Calculations on the recoil ejection of F from the surface of Mo(110), with half a layer of O in threefold hollows (2×1), then modified (added F: 7.2 per nm²) (kick along the outward normal to the F atom, which has 3 F-Mo bonds to the surface and lies 0.02 Å below the highest atom, 1.12 nm² cell at 0 K, one trajectory after a recoil of 5.287 eV) with r2SCAN molecular dynamics yield a backward pull on the F atom 7.6 fs into the trajectory of 2.97 eV/Å, a backward pull on the F atom 16.56 fs into the trajectory of 2.55 eV/Å, a backward pull on the F atom 25.85 fs into the trajectory of 1.82 eV/Å, a backward pull on the F atom 39.94 fs into the trajectory of 0.74 eV/Å and a backward pull on the F atom 56.84 fs into the trajectory of 0.29 eV/Å.